Computed values

lanthanum-doped wurtzite AlN, 8.33% of cation sites, column-ordered along the c direction, fully relaxed Al44La4N48 supercell, single-domain / r2SCAN+rVV10 (remark: not checked against measurements) / piezoelectric constant e33 1.03 C/m² / piezoelectric constant e31 -0.50 C/m² / piezoelectric constant e15 -0.49 C/m² / piezoelectric constant e31,f of a clamped film -0.76 C/m²
polar orthorhombic (Pca21) ZrO2 with Sc on 6.25% of the cation sites and Ta on 6.25% of the cation sites, stress-free, one quasi-random Zr28Sc2Ta2O64 cell, single domain, axis 1 the long one and 3 along the polarization as counted from fluorite / LDA (remark: not checked against measurements) / piezoelectric constant e33 -1.74 C/m² / piezoelectric constant e31 -1.31 C/m² / piezoelectric constant e32 -1.69 C/m² / piezoelectric constant e15 -0.21 C/m² / piezoelectric constant e24 0.77 C/m²
Pca2₁ HfO2 with 6.25% Gd on cation sites, compensated by vacancies on 1.56% of O sites, (111)-oriented film, ε = -2% (biaxial), one Hf30Gd2O63 special quasirandom structure, monodomain, x1 along the long cell axis, x3 along P referenced to fluorite / LDA (remark: not checked against measurements) / piezoelectric constant e33 -1.86 C/m² / piezoelectric constant e31 -0.78 C/m² / piezoelectric constant e32 -1.46 C/m² / piezoelectric constant e15 -0.04 C/m² / piezoelectric constant e24 0.77 C/m²
polar orthorhombic HfO2 containing Si on 3.12% of cation sites and uncompensated V_O on 1.56% of O sites, fully relaxed (zero stress), one Hf31SiO63 SQS realization, single ferroelectric domain, Voigt axes 1 ∥ long lattice vector and 3 ∥ P counted from fluorite / r2SCAN+rVV10 (remark: not checked against measurements) / piezoelectric constant e33 -1.51 C/m² / piezoelectric constant e31 -1.52 C/m² / piezoelectric constant e32 -1.26 C/m² / piezoelectric constant e15 -0.27 C/m² / piezoelectric constant e24 0.80 C/m²
AlN (wurtzite), Lu content 16.7% of cation sites, (0001) film, +2% biaxial strain, one Al40Lu8N48 SQS, single-domain / r2SCAN+rVV10 (remark: not checked against measurements) / piezoelectric constant e33 2.33 C/m² / piezoelectric constant e31 -0.62 C/m² / piezoelectric constant e15 -0.18 C/m² / piezoelectric constant e31,f of a clamped film -1.71 C/m²
Pca2₁ Hf0.5Zr0.5O2 with 6.25% Sr on cation sites, compensated by vacancies on 3.12% of O sites, (111)-oriented film, ε = +2% (biaxial), one Hf15Zr15Sr2O62 special quasirandom structure, monodomain, x1 along the long cell axis, x3 along P referenced to fluorite / r2SCAN+rVV10 (remark: not checked against measurements) / piezoelectric constant e33 -1.51 C/m² / piezoelectric constant e31 -1.79 C/m² / piezoelectric constant e32 -2.50 C/m² / piezoelectric constant e15 -0.46 C/m² / piezoelectric constant e24 0.55 C/m²
Pca2₁ HfO2 with 6.25% Sc on cation sites, compensated by vacancies on 1.56% of O sites, (001)-oriented film, ε = +2% (biaxial), one Hf30Sc2O63 special quasirandom structure, monodomain, x1 along the long cell axis, x3 along P referenced to fluorite / PBEsol (remark: not checked against measurements) / piezoelectric constant e33 -1.84 C/m² / piezoelectric constant e31 -2.62 C/m² / piezoelectric constant e32 -1.64 C/m² / piezoelectric constant e15 -0.52 C/m² / piezoelectric constant e24 0.46 C/m²
Zn and Ta co-doped wurtzite GaN (4.17% and 2.08% of cation sites, respectively), no applied stress, one SQS realization with cell contents Ga45Zn2TaN48, uniformly poled (one domain) / HSE06 (remark: not checked against measurements) / piezoelectric constant e33 0.79 C/m² / piezoelectric constant e31 -0.41 C/m² / piezoelectric constant e15 -0.28 C/m² / piezoelectric constant e31,f of a clamped film -0.61 C/m²
Pca2₁ ZrO2 with 6.25% Ga on cation sites, compensated by vacancies on 1.56% of O sites, (111)-oriented film, ε = +2% (biaxial), one Zr30Ga2O63 special quasirandom structure, monodomain, x1 along the long cell axis, x3 along P referenced to fluorite / r2SCAN+rVV10 (remark: not checked against measurements) / piezoelectric constant e33 -1.38 C/m² / piezoelectric constant e31 -2.24 C/m² / piezoelectric constant e32 -2.50 C/m² / piezoelectric constant e15 -0.28 C/m² / piezoelectric constant e24 1.05 C/m²
In-substituted wurtzite AlN (16.7% of all cation sites) with neighboring c-plane cation layers filled one by one, fully relaxed Al40In8N48 supercell, single-domain / PBEsol (remark: not checked against measurements) / piezoelectric constant e33 1.35 C/m² / piezoelectric constant e31 -0.58 C/m² / piezoelectric constant e15 -0.39 C/m² / piezoelectric constant e31,f of a clamped film -0.99 C/m²
Pca2₁ ZrO2 with 3.12% Be on cation sites, compensated by vacancies on 1.56% of O sites, (111)-oriented film, ε = +2% (biaxial), one Zr31BeO63 special quasirandom structure, monodomain, x1 along the long cell axis, x3 along P referenced to fluorite / r2SCAN+rVV10 (remark: not checked against measurements) / piezoelectric constant e33 -2.01 C/m² / piezoelectric constant e31 -2.30 C/m² / piezoelectric constant e32 -2.15 C/m² / piezoelectric constant e15 -0.13 C/m² / piezoelectric constant e24 0.77 C/m²
polar orthorhombic (Pca21) ZrO2 with N on 3.12% of the anion sites and compensating vacancies on 1.56% of the O sites, (111) film at 0% biaxial strain, Zr32O61N2 cell, single domain, axis 1 the long one and 3 along the polarization as counted from fluorite / LDA (remark: not checked against measurements) / piezoelectric constant e33 -1.43 C/m² / piezoelectric constant e31 -0.88 C/m² / piezoelectric constant e32 -1.48 C/m² / piezoelectric constant e15 -0.12 C/m² / piezoelectric constant e24 0.75 C/m²
GaN (wurtzite), La content 33.3% of cation sites, (0001) film, +1% biaxial strain, one Ga32La16N48 SQS, single-domain / LDA (remark: not checked against measurements) / piezoelectric constant e33 1.48 C/m² / piezoelectric constant e31 -1.01 C/m² / piezoelectric constant e15 -0.76 C/m² / piezoelectric constant e31,f of a clamped film -1.79 C/m²
orthorhombic Pca2_1 Hf0.5Zr0.5O2 with Al and Ce on 6.25% and 3.12% of the cation sites and compensating V_O on 1.56% of the O sites, fully relaxed (zero stress), one Zr15Hf14Al2CeO63 SQS realization, single ferroelectric domain, Voigt axes 1 ∥ long lattice vector and 3 ∥ P counted from fluorite / r2SCAN+rVV10 (remark: not checked against measurements) / piezoelectric constant e33 -1.74 C/m² / piezoelectric constant e31 -1.51 C/m² / piezoelectric constant e32 -1.63 C/m² / piezoelectric constant e15 -0.22 C/m² / piezoelectric constant e24 0.70 C/m²
Ca and Zr co-doped wurtzite AlN (8.33% and 8.33% of cation sites, respectively), (0001) film, +3% biaxial strain, one Al40Ca4Zr4N48 SQS, single-domain / PBEsol (remark: not checked against measurements) / piezoelectric constant e33 2.72 C/m² / piezoelectric constant e31 -0.54 C/m² / piezoelectric constant e15 -0.17 C/m² / piezoelectric constant e31,f of a clamped film -2.10 C/m²
Be and Zr co-doped wurtzite AlN (4.17% and 4.17% of cation sites, respectively), no applied stress, one SQS realization with cell contents Al44Be2Zr2N48, uniformly poled (one domain) / LDA (remark: not checked against measurements) / piezoelectric constant e33 1.82 C/m² / piezoelectric constant e31 -0.67 C/m² / piezoelectric constant e15 -0.35 C/m² / piezoelectric constant e31,f of a clamped film -1.32 C/m²